Within r2SCAN+SOC, the (010) surface of Cd3Se2Te in Imm2 (19.8 Å film) is found to have an electron affinity of 4.4 eV. Within N12-SX, CdHg2S2Se(0 1 0) in Cmc2_1, #36 (thickness t = 10.9 Å) is found to have an electron affinity of 4.4 eV. A (11-20) slab of AgInSe2 (silver indium diselenide) (≈9-Å-thick layer with the outermost Se substituted by Te, indices in the ordered crystal's lattice basis) was studied in GGA-PBEsol, where its electron affinity equals 4.6 eV. The (110) surface of Fr2Pd3Te4 in Fmmm (6.0 Å film) was studied in MS0, where its electron affinity equals 3.1 eV. A nanosheet of TiSn2S6 in R-3, #148 (1L) was studied in HSE06+D3, where its electron affinity equals 5.9 eV. Within HSE06, the (010) surface of KAsF6 in C2/m (3.8 Å film) is found to have an electron affinity of 2.4 eV. Within HSEsol, In2GaAs2Sb(1 0 0) in I-4m2, #119 (thickness t = 8.6 Å) is found to have an electron affinity of 3.9 eV. A (1 0 0)-oriented surface of Cu2CdGeS4 (copper cadmium germanium sulfide) in I-42m, #121 (thickness t = 10.9 Å) was studied in SG4, where its electron affinity equals 4.9 eV.